First-principles data

Within r2SCAN meta-GGA, the (0001) surface of Mn2GeO6 (P-31m) is found to have a specific surface energy of 1.06 J/m².

Within r2SCAN meta-GGA, Ta2Au6Al (Fmmm) is found to have a ΔHf of -0.11 eV/atom.

monoclinic V2O3 (P2/c) was studied in r2SCAN meta-GGA, where its shear modulus equals 86 GPa and its Young modulus equals 227 GPa. When V2O3 (α-Al2O3 type (trigonal), R-3c) is measured, the shear modulus is 81.2 GPa (single crystal, 298 K, Hill average, ultrasonic pulse).

monoclinic Ac4TeSeS4 (P2/m) (start: r²SCAN) was studied in G0W0 from r2SCAN, where its minimum direct G0W0 band gap (r2SCAN starting point) equals 3.61 eV and its Eg,dir − Eg (G0W0 on r2SCAN) equals 0.00 eV.